When a sulfur-site vacancy in triclinic Rb3Pr3P4S16 (P-1, no. 2) (most favourable growth environment for this defect, position 2i, (x, y, z) = (0.27, 0.08, 0.7)) is calculated with r²SCAN+rVV10 with HSE06 band edges (remark: further charges may be stable), the E_form (EF at midgap) is 0.90 eV.
When orthorhombic Cs2NaCoCl6 (Immm, no. 71) is calculated with r²SCAN+U+rVV10, the net spin moment is 0.00 μB/atom.
We ran r²SCAN with HSE06 band edges on Cl on O's site in LiCuO (I4/mmm) and found that its emission FWHM at 300 K for hole capture in charge state 0 is 0.28 eV.
When dilute-limit Sb incorporation in beta-ZrSi (Cmcm, no. 63) is calculated with r²SCAN (remark: it replaces Si; with a chemical potential of -1.24 eV for the replaced atom), the enthalpy of dissolution of the solute from its elemental form is 0.50 eV.